Zr5Ga4 (P6_3/mcm), Pb-for-Ga substitution (PbGa) (8-fold site), 1 out of 16 / DFT (r2SCAN) / lattice constant a: 8.423 Å / lattice constant c: 5.764 Å / mean distance from the doped site to its 8 nearest neighbours: 2.883 Å / change in volume per atom: 1.291 %
W2B (I4/mcm), Fe-for-W substitution (FeW), x_Fe = 25% / PBEsol+SOC / density of states within about 0.4 eV of the Fermi level: 0.621 states/eV per atom / net spin moment of the cell: 0.914 μB / largest spin moment on one atom: 0.992 μB / largest orbital moment on one atom, in size: 0.129 μB